1. cluster of 4 Bi atoms on Ir(111), most stable structure located, not reacted with the substrate: PBEsol (remark: the same calculation in r2SCAN+rVV10 missed its lab check) binding energy per atom relative to isolated adatoms (positive = bound) -0.14 eV, adatom detachment energy (one atom, final state an isolated adatom) -0.28 eV, per-atom atomisation energy of the adsorbed cluster into gas-phase atoms, leaving the clean slab 4.47 eV, binding energy relative to separate adsorbed clusters of 2 and 2 atoms (positive if bound) -0.40 eV
2. Co5 adsorbed on the α-cristobalite SiO2(101) surface with 4.9 Si-H groups per nm², most stable structure located, not reacted with the substrate: rev-vdW-DF2 (remark: the same calculation in r2SCAN+rVV10 missed its lab check; may include a change of the surface itself; rests on an intact structure that is metastable against reacting with the surface; the heaped form may be barely stable, or a saddle) binding energy per atom relative to isolated adatoms (positive = bound) 2.46 eV, formation energy per metal atom (reference: bulk metal) 2.51 eV, per-atom atomisation energy of the adsorbed cluster into gas-phase atoms, leaving the clean slab 2.66 eV, binding energy relative to separate adsorbed clusters of 3 and 2 atoms (positive if bound) 2.79 eV
3. cluster of 2 Sn atoms on the 2×1-reconstructed Si(100) surface with one H adsorbed on each dimer atom, most stable structure located, not reacted with the substrate: r2SCAN+rVV10 (remark: this method missed its lab check; the intact adatom is only metastable; rests on an intact structure that is metastable against reacting with the surface; the flat form isn't level) binding energy per atom relative to isolated adatoms (positive = bound) 0.89 eV, adatom detachment energy (one atom, final state an isolated adatom) 1.77 eV
4. a 6-atom Nb cluster on bare β-Si3N4(0001), lowest form found, unreacted with the surface: r2SCAN+rVV10 (remark: this method missed its lab check; an atom lies within the surface; rests on an intact structure that is metastable against reacting with the surface; the surface is metastable, as it has a lower form) binding energy per atom relative to isolated adatoms (positive = bound) -0.56 eV, adatom detachment energy (one atom, final state an isolated adatom) -1.34 eV
5. In4 adsorbed on single-layer 1T-HfS2, most stable structure located, not reacted with the substrate: rev-vdW-DF2 (remark: the same calculation in r2SCAN+rVV10 missed its lab check; a larger cell may hold a lower, longer shape) binding energy per atom relative to isolated adatoms (positive = bound) -0.19 eV, adatom detachment energy (one atom, final state an isolated adatom) -0.32 eV, per-atom atomisation energy of the adsorbed cluster into gas-phase atoms, leaving the clean slab 2.15 eV
6. Al6 cluster adsorbed on monolayer MoSe2, most stable structure located, not reacted with the substrate: rev-vdW-DF2 (remark: the same calculation in r2SCAN+rVV10 missed its lab check) binding energy per atom relative to isolated adatoms (positive = bound) 0.84 eV, adatom detachment energy (one atom, final state an isolated adatom) 1.63 eV, formation energy per metal atom (reference: bulk metal) 1.14 eV, per-atom atomisation energy of the adsorbed cluster into gas-phase atoms, leaving the clean slab 2.20 eV, binding energy relative to separate adsorbed clusters of 4 and 2 atoms (positive if bound) 2.06 eV, binding energy relative to separate adsorbed clusters of 3 and 3 atoms (positive if bound) 2.80 eV
7. a 6-atom Ir cluster on bare monoclinic WO3(001), lowest form found, unreacted with the surface: HSE06+D3(BJ)//r2SCAN+rVV10 (remark: the same calculation in r2SCAN+rVV10 missed its lab check; an atom lies within the surface) binding energy per atom relative to isolated adatoms (positive = bound) 1.52 eV
8. Sn_4 on O-terminated TiN(111), O filling every site of the next N layer, most stable structure located, not reacted with the substrate: RPBE (remark: the same calculation in r2SCAN+rVV10 missed its lab check; an idealized termination) binding energy per atom relative to isolated adatoms (positive = bound) -0.07 eV, adatom detachment energy (one atom, final state an isolated adatom) 0.70 eV, per-atom atomisation energy of the adsorbed cluster into gas-phase atoms, leaving the clean slab 2.30 eV